Relaxed structures from a DFT study of Ti on Si's site at the C core of the Lomer edge dislocation in SiC (F-43m)

They can include metastable forms and reference structures, such as a clean host or a free molecule. Learned potentials proposed many of the starting structures, and made any amorphous part.

The defect in the dipole's cell (C280Si279Ti), relaxed in r2SCAN:
560
Lattice="15.3561 -15.482 -1.5404 15.3562 15.482 1.5401 0 0 12.3218" pbc="T T T"
Si 15.314 -13.818 0
C 16.97 -12.724 0
C 13.918 -12.648 0.001
Si 15.751 -9.392 0.002
Si 18.829 -9.442 0.001
Si 12.738 -9.318 0.001
Si 9.729 -9.207 0
C 20.432 -8.355 0.001
C 14.277 -8.263 0.001
C 17.316 -8.302 0.001
C 8.187 -8.195 0
C 11.27 -8.207 0
Si 6.649 -5.162 0
Si 9.725 -5.162 0
Si 12.734 -5.072 0
Si 15.731 -4.989 0
Si 18.819 -4.949 0
Si 21.96 -4.889 0.004
Si 25.115 -4.886 0.003
C 8.187 -4.177 0
C 5.178 -4.059 0
C 11.196 -4.059 0
C 14.163 -3.907 0
C 17.214 -3.861 0
C 20.337 -3.793 0
C 26.75 -3.801 0.006
C 23.528 -3.712 0.008
Si 7.038 -1.04 0
Si 9.337 -1.04 0
Si 4.177 -0.677 0
Si 12.197 -0.678 0
Si 1.125 -0.581 0
Si 15.249 -0.584 0
Si 18.353 -0.516 0
Si 28.731 -0.511 -0.002
Si 21.546 -0.367 0
Si 25.522 -0.378 0.011
C 15.067 -14.905 1.54
Si 14.075 -11.562 1.54
Si 17.124 -11.631 1.54
C 18.76 -10.561 1.54
C 15.666 -10.487 1.54
C 12.678 -10.373 1.54
Si 8.187 -7.183 1.54
Si 11.272 -7.186 1.54
Si 14.287 -7.195 1.54
Si 17.326 -7.191 1.54
Si 20.433 -7.207 1.541
Si 23.542 -7.212 1.541
C 6.64 -6.177 1.541
C 9.734 -6.176 1.54
C 12.777 -6.118 1.54
C 15.788 -6.082 1.54
C 18.867 -6.075 1.54
C 21.984 -6.043 1.543
Si 8.187 -3.175 1.54
Si 5.25 -3.017 1.54
Si 11.124 -3.017 1.54
Si 14.04 -2.822 1.54
Si 17.095 -2.759 1.54
Si 20.255 -2.669 1.54
Si 26.832 -2.67 1.543
Si 23.539 -2.546 1.541
C 6.771 -2.049 1.54
C 9.603 -2.049 1.54
C 3.929 -1.759 1.54
C 12.445 -1.759 1.54
C 15.464 -1.671 1.54
C 18.558 -1.612 1.54
C 28.527 -1.61 1.539
C 21.77 -1.482 1.54
Si 6.234 1.434 1.54
Si 10.141 1.434 1.54
Si 3.048 1.598 1.54
Si 13.327 1.597 1.54
Si 16.417 1.661 1.54
Si 19.437 1.758 1.541
Si 27.65 1.76 1.539
Si 22.253 2.085 1.542
Si 24.833 2.085 1.545
C 8.188 2.408 1.54
C 4.78 2.655 1.54
C 11.595 2.654 1.54
C 14.762 2.756 1.54
C 17.814 2.829 1.54
C 20.699 3.048 1.541
C 26.386 3.049 1.541
C 23.543 3.321 1.541
Si 6.622 5.943 1.541
Si 9.753 5.943 1.541
Si 12.903 6.038 1.54
Si 15.983 6.085 1.54
Si 18.992 6.164 1.541
Si 22.003 6.274 1.54
C 8.187 7.107 1.541
C 11.299 7.127 1.54
C 14.417 7.176 1.54
C 17.453 7.218 1.541
C 20.461 7.274 1.54
Si 18.996 10.41 1.54
Si 12.912 10.529 1.542
Si 15.998 10.494 1.54
C 14.514 11.624 1.539
C 17.566 11.575 1.541
C 25.317 -1.485 1.552
Si 15.314 -13.818 3.081
C 16.97 -12.724 3.081
C 13.918 -12.648 3.08
Si 15.751 -9.392 3.078
Si 18.828 -9.443 3.08
Si 12.738 -9.318 3.08
Si 9.729 -9.207 3.08
C 20.431 -8.357 3.08
C 14.277 -8.263 3.08
C 17.316 -8.302 3.079
C 8.187 -8.195 3.081
C 11.27 -8.207 3.08
Si 6.649 -5.162 3.081
Si 9.725 -5.162 3.081
Si 12.734 -5.072 3.081
Si 15.731 -4.989 3.081
Si 18.82 -4.949 3.081
Si 21.963 -4.886 3.08
Si 25.12 -4.884 3.08
C 8.187 -4.177 3.081
C 5.178 -4.059 3.081
C 11.196 -4.059 3.081
C 14.164 -3.906 3.081
C 17.214 -3.86 3.081
C 20.339 -3.792 3.081
C 26.748 -3.796 3.08
C 23.541 -3.699 3.08
Si 7.037 -1.04 3.081
Si 9.337 -1.04 3.081
Si 4.176 -0.677 3.081
Si 12.198 -0.678 3.081
Si 1.124 -0.582 3.081
Si 15.25 -0.584 3.081
Si 18.354 -0.516 3.081
Si 28.732 -0.514 3.08
Si 21.55 -0.367 3.081
Si 25.539 -0.366 3.08
C 5.896 0.376 3.081
C 10.478 0.376 3.081
C 2.798 0.515 3.081
C 13.576 0.514 3.081
C 16.664 0.575 3.081
C 19.761 0.672 3.081
C 27.327 0.675 3.08
C 22.725 1.067 3.081
C 24.362 1.066 3.08
Si 8.188 3.575 3.081
Si 4.907 3.76 3.081
Si 11.468 3.76 3.081
Si 14.608 3.849 3.081
Si 17.657 3.917 3.081
Si 20.608 4.1 3.081
Si 26.479 4.101 3.08
Si 23.544 4.288 3.081
C 6.596 4.781 3.08
C 9.779 4.781 3.08
C 12.971 4.92 3.081
C 16.066 4.992 3.08
C 19.053 5.108 3.081
C 22.013 5.269 3.081
C 25.074 5.27 3.08
Si 11.296 8.275 3.081
Si 14.406 8.287 3.081
Si 17.443 8.287 3.081
Si 20.459 8.295 3.081
C 9.742 9.441 3.082
C 12.865 9.403 3.082
C 15.942 9.401 3.08
C 18.953 9.363 3.081
Si 14.634 12.725 3.08
Si 17.69 12.661 3.08
C 16.266 13.813 3.08
C 15.069 -14.902 4.622
Si 14.086 -11.552 4.614
Si 17.128 -11.628 4.619
C 18.763 -10.56 4.62
C 15.673 -10.481 4.616
C 12.679 -10.373 4.62
Si 8.187 -7.183 4.621
Si 11.272 -7.187 4.621
Si 14.287 -7.196 4.621
Si 17.326 -7.192 4.62
Si 20.433 -7.208 4.619
Si 23.542 -7.212 4.62
C 6.64 -6.177 4.621
C 9.734 -6.177 4.621
C 12.777 -6.118 4.621
C 15.788 -6.082 4.621
C 18.867 -6.075 4.62
C 21.984 -6.043 4.618
Si 8.187 -3.175 4.621
Si 5.25 -3.017 4.621
Si 11.124 -3.017 4.621
Si 14.04 -2.822 4.621
Si 17.095 -2.759 4.621
Si 20.255 -2.669 4.621
Si 26.832 -2.67 4.618
Si 23.539 -2.546 4.62
C 6.771 -2.049 4.621
C 9.603 -2.049 4.621
C 3.929 -1.759 4.621
C 12.445 -1.759 4.621
C 15.464 -1.671 4.621
C 18.558 -1.612 4.621
C 28.527 -1.61 4.622
C 21.77 -1.482 4.621
C 25.317 -1.485 4.608
Si 6.234 1.434 4.621
Si 10.141 1.434 4.621
Si 3.048 1.598 4.621
Si 13.327 1.597 4.621
Si 16.417 1.661 4.621
Si 19.437 1.758 4.621
Si 27.65 1.76 4.622
Si 22.253 2.085 4.619
Si 24.833 2.085 4.616
C 8.188 2.408 4.621
C 4.78 2.655 4.621
C 11.595 2.654 4.621
C 14.762 2.756 4.621
C 17.814 2.829 4.621
C 20.7 3.048 4.62
C 26.386 3.049 4.62
C 23.544 3.321 4.62
Si 6.622 5.943 4.621
Si 9.753 5.942 4.621
Si 12.904 6.037 4.621
Si 15.983 6.084 4.621
Si 18.992 6.164 4.62
Si 22.003 6.274 4.621
C 8.187 7.106 4.621
C 11.299 7.126 4.621
C 14.418 7.175 4.621
C 17.453 7.218 4.62
C 20.461 7.274 4.621
Si 18.996 10.41 4.621
Si 12.911 10.531 4.621
Si 15.998 10.494 4.621
C 14.515 11.622 4.621
C 17.566 11.576 4.621
C 13.944 -12.626 6.149
Si 25.522 -0.378 6.149
C 24.354 1.061 6.15
Si 15.329 -13.81 6.159
C 16.98 -12.719 6.16
Si 15.752 -9.393 6.16
Si 18.83 -9.442 6.16
Si 12.738 -9.319 6.161
Si 9.729 -9.208 6.161
C 20.432 -8.355 6.161
C 14.278 -8.264 6.161
C 17.317 -8.302 6.16
C 8.187 -8.196 6.161
C 11.271 -8.208 6.161
Si 6.649 -5.162 6.161
Si 9.726 -5.162 6.161
Si 12.734 -5.072 6.161
Si 15.731 -4.989 6.161
Si 18.819 -4.949 6.161
Si 21.96 -4.889 6.157
Si 25.115 -4.886 6.158
C 8.187 -4.177 6.161
C 5.178 -4.059 6.161
C 11.196 -4.059 6.161
C 14.163 -3.907 6.161
C 17.214 -3.861 6.161
C 20.337 -3.793 6.161
C 26.75 -3.801 6.154
C 23.528 -3.712 6.153
Si 7.038 -1.04 6.161
Si 9.337 -1.04 6.161
Si 4.177 -0.677 6.161
Si 12.197 -0.678 6.161
Si 1.125 -0.581 6.162
Si 15.249 -0.584 6.161
Si 18.353 -0.516 6.161
Si 28.73 -0.511 6.163
Si 21.546 -0.367 6.161
C 5.898 0.377 6.161
C 10.478 0.376 6.161
C 2.8 0.516 6.162
C 13.576 0.514 6.161
C 16.663 0.576 6.161
C 19.759 0.673 6.161
C 27.329 0.68 6.167
C 22.72 1.068 6.16
Si 8.188 3.575 6.161
Si 4.909 3.761 6.161
Si 11.468 3.76 6.161
Si 14.608 3.849 6.161
Si 17.656 3.918 6.161
Si 20.605 4.102 6.158
Si 26.479 4.101 6.16
Si 23.547 4.285 6.16
C 6.598 4.781 6.161
C 9.779 4.781 6.161
C 12.971 4.92 6.161
C 16.066 4.992 6.161
C 19.051 5.109 6.16
C 22.015 5.266 6.162
C 25.075 5.27 6.161
Si 11.296 8.275 6.16
Si 14.407 8.287 6.161
Si 17.443 8.287 6.161
Si 20.459 8.295 6.162
C 9.742 9.441 6.159
C 12.865 9.403 6.16
C 15.942 9.4 6.161
C 18.953 9.363 6.161
Si 14.634 12.725 6.162
Si 17.69 12.661 6.161
C 16.266 13.813 6.162
C 25.257 -1.554 7.627
C 15.105 -14.895 7.701
Si 14.087 -11.552 7.701
Si 17.131 -11.627 7.701
C 18.765 -10.559 7.701
C 15.674 -10.482 7.701
C 12.679 -10.375 7.701
Si 8.187 -7.183 7.701
Si 11.272 -7.187 7.701
Si 14.287 -7.196 7.701
Si 17.326 -7.192 7.701
Si 20.434 -7.206 7.701
Si 23.541 -7.211 7.701
C 6.64 -6.177 7.701
C 9.734 -6.177 7.701
C 12.778 -6.119 7.701
C 15.788 -6.082 7.701
C 18.867 -6.075 7.701
C 21.985 -6.04 7.7
Si 8.187 -3.175 7.701
Si 5.25 -3.017 7.701
Si 11.124 -3.017 7.701
Si 14.04 -2.822 7.701
Si 17.094 -2.759 7.701
Si 20.253 -2.668 7.701
Si 26.818 -2.679 7.696
Si 23.534 -2.555 7.689
C 6.771 -2.049 7.701
C 9.604 -2.049 7.701
C 3.93 -1.759 7.702
C 12.445 -1.759 7.701
C 15.463 -1.671 7.701
C 18.556 -1.612 7.701
C 28.523 -1.602 7.707
C 21.766 -1.481 7.701
Si 6.238 1.435 7.701
Si 10.141 1.434 7.701
Si 3.055 1.6 7.701
Si 13.327 1.597 7.701
Si 16.415 1.661 7.701
Si 19.434 1.759 7.7
Si 27.693 1.794 7.696
Si 22.243 2.095 7.693
Si 24.839 2.067 7.687
C 8.189 2.408 7.701
C 4.785 2.656 7.701
C 11.595 2.654 7.701
C 14.761 2.756 7.701
C 17.812 2.83 7.701
C 26.388 3.045 7.7
C 20.693 3.053 7.697
C 23.55 3.313 7.701
Si 6.623 5.944 7.701
Si 9.753 5.943 7.701
Si 12.903 6.038 7.701
Si 15.983 6.084 7.701
Si 18.992 6.163 7.701
Si 22.003 6.273 7.702
C 8.187 7.108 7.701
C 11.299 7.127 7.701
C 14.417 7.176 7.701
C 17.453 7.218 7.701
C 20.461 7.273 7.702
Si 18.996 10.41 7.701
Si 12.912 10.529 7.7
Si 15.998 10.494 7.702
C 14.514 11.624 7.702
C 17.566 11.575 7.701
Si 15.329 -13.81 9.243
C 16.98 -12.719 9.242
Si 15.752 -9.393 9.243
Si 18.83 -9.442 9.242
Si 12.739 -9.319 9.242
Si 9.729 -9.208 9.241
C 20.432 -8.354 9.242
C 14.278 -8.264 9.242
C 17.317 -8.302 9.242
C 8.187 -8.196 9.241
C 11.271 -8.208 9.241
Si 6.649 -5.162 9.242
Si 9.726 -5.162 9.241
Si 12.734 -5.072 9.241
Si 15.731 -4.989 9.241
Si 18.819 -4.949 9.241
Si 21.963 -4.885 9.241
Si 25.113 -4.885 9.241
C 8.187 -4.177 9.241
C 5.178 -4.059 9.242
C 11.196 -4.059 9.241
C 14.163 -3.907 9.241
C 17.214 -3.861 9.241
C 20.337 -3.792 9.241
C 26.741 -3.797 9.241
C 23.535 -3.702 9.241
Si 7.04 -1.041 9.242
Si 9.338 -1.041 9.242
Si 4.185 -0.677 9.242
Si 12.197 -0.678 9.242
Si 1.145 -0.58 9.242
Si 15.247 -0.584 9.241
Si 18.348 -0.516 9.241
Si 28.77 -0.488 9.241
Si 21.53 -0.366 9.241
Ti 25.638 -0.353 9.241
C 5.903 0.377 9.242
C 10.478 0.376 9.242
C 2.812 0.517 9.242
C 13.575 0.514 9.242
C 16.66 0.576 9.242
C 19.751 0.673 9.242
C 27.47 0.782 9.242
C 24.261 1.045 9.241
C 22.68 1.094 9.241
Si 8.189 3.576 9.242
Si 4.911 3.762 9.242
Si 11.468 3.76 9.242
Si 14.607 3.849 9.242
Si 17.656 3.918 9.242
Si 20.606 4.101 9.242
Si 26.479 4.098 9.241
Si 23.547 4.281 9.241
C 6.598 4.782 9.242
C 9.779 4.781 9.242
C 12.971 4.92 9.242
C 16.066 4.992 9.242
C 19.052 5.109 9.242
C 22.016 5.264 9.242
C 25.074 5.267 9.241
Si 11.295 8.276 9.241
Si 14.406 8.288 9.242
Si 17.443 8.286 9.242
Si 20.459 8.295 9.241
C 9.74 9.442 9.241
C 12.863 9.405 9.241
C 15.942 9.4 9.242
C 18.953 9.363 9.242
Si 14.63 12.727 9.244
Si 17.69 12.66 9.241
C 16.268 13.813 9.242
C 13.944 -12.626 9.254
C 15.069 -14.902 10.78
Si 14.086 -11.551 10.788
Si 17.128 -11.628 10.783
C 18.763 -10.559 10.782
C 15.673 -10.481 10.786
C 12.679 -10.373 10.783
Si 8.187 -7.183 10.781
Si 11.272 -7.187 10.781
Si 14.287 -7.196 10.782
Si 17.326 -7.191 10.782
Si 20.434 -7.206 10.782
Si 23.541 -7.211 10.782
C 6.64 -6.177 10.782
C 9.734 -6.177 10.782
C 12.777 -6.118 10.782
C 15.787 -6.082 10.782
C 18.867 -6.075 10.782
C 21.985 -6.04 10.783
Si 8.187 -3.175 10.782
Si 5.25 -3.017 10.782
Si 11.124 -3.017 10.782
Si 14.04 -2.822 10.782
Si 17.094 -2.759 10.782
Si 20.253 -2.668 10.782
Si 26.818 -2.679 10.787
Si 23.534 -2.555 10.794
C 6.771 -2.049 10.782
C 9.604 -2.049 10.782
C 3.93 -1.759 10.782
C 12.445 -1.759 10.782
C 15.463 -1.671 10.782
C 18.556 -1.612 10.782
C 28.523 -1.602 10.776
C 21.766 -1.481 10.782
Si 6.238 1.435 10.782
Si 10.141 1.434 10.782
Si 3.055 1.6 10.782
Si 13.327 1.597 10.782
Si 16.415 1.661 10.782
Si 19.434 1.759 10.783
Si 27.693 1.794 10.787
Si 22.243 2.095 10.79
Si 24.839 2.067 10.796
C 8.189 2.408 10.782
C 4.785 2.656 10.782
C 11.595 2.654 10.782
C 14.761 2.756 10.782
C 17.812 2.83 10.782
C 26.388 3.045 10.782
C 20.693 3.053 10.786
C 23.55 3.313 10.782
Si 6.623 5.944 10.782
Si 9.753 5.944 10.782
Si 12.903 6.038 10.782
Si 15.983 6.085 10.782
Si 18.992 6.163 10.782
Si 22.003 6.273 10.781
C 8.187 7.108 10.782
C 11.299 7.127 10.782
C 14.417 7.176 10.782
C 17.453 7.218 10.782
C 20.461 7.273 10.781
Si 18.996 10.41 10.782
Si 12.908 10.532 10.782
Si 15.997 10.494 10.782
C 14.513 11.623 10.782
C 17.566 11.576 10.782
C 25.257 -1.553 10.855
C 5.898 0.377 12.322
C 10.478 0.376 12.322
C 2.8 0.516 12.322
C 13.576 0.514 12.322
C 16.663 0.576 12.322
C 19.759 0.673 12.322
C 27.329 0.68 12.316
C 22.72 1.068 12.323
C 24.354 1.061 12.333
Si 8.188 3.576 12.322
Si 4.91 3.761 12.322
Si 11.468 3.76 12.322
Si 14.607 3.849 12.322
Si 17.656 3.918 12.322
Si 20.605 4.102 12.325
Si 26.479 4.101 12.322
Si 23.547 4.285 12.323
C 6.598 4.782 12.322
C 9.779 4.781 12.322
C 12.971 4.92 12.322
C 16.066 4.992 12.322
C 19.051 5.109 12.323
C 22.015 5.266 12.321
C 25.075 5.27 12.322
Si 11.295 8.276 12.322
Si 14.405 8.288 12.322
Si 17.443 8.287 12.322
Si 20.459 8.295 12.322
C 9.74 9.442 12.323
C 12.863 9.405 12.322
C 15.942 9.4 12.322
C 18.953 9.363 12.322
Si 14.63 12.727 12.32
Si 17.69 12.66 12.322
C 16.268 13.813 12.321
